Compound	System	Theory	Remark	log10 of the rate constant from the adsorbed state in s⁻¹ at 250 °C
amorphous SiO2 with 4.1 OH per nm²	reaction [C2H3O2]* + Ru(acac)3 → acac* + [C2H3O2]Ru(acac)2 (Ru(acac)3 = tris(acetylacetonato)ruthenium) at a full inhibitor layer of acetic acid (bound by AcOH + OH* → C2H3O2* + H2O; 3.4 per nm²), 1.45 nm² cell, gas at 10 Pa	transition-state theory on HSE06-D3(BJ)//r2SCAN+rVV10	not checked against measurements; crowded by its periodic images; from a constrained structure, not a true saddle; one patch of a glass that a learned potential made; the slab has a lower form; with estimated vibrations	-14.7
a-Si3N4 surface bearing 4.3 NH2 groups and 4.3 NH groups per nm²	reaction N-H* + HfCpCl3 → N-Hf(C5H5)Cl2* + HCl (HfCpCl3 = trichloro(cyclopentadienyl)hafnium) at a full inhibitor layer of acetylacetone (enol) (bound by Hacac + NH2* → C5H7O2* + NH3; 3.4 per nm²), 1.16 nm² cell, gas at 10 Pa	transition-state theory on optB88-vdW//r2SCAN+rVV10	not checked against measurements; from a constrained structure, not a true saddle; its edge-sharing tetrahedra may be unusually reactive; one patch of a glass that a learned potential made; the slab has a lower form; with estimated vibrations	-45.5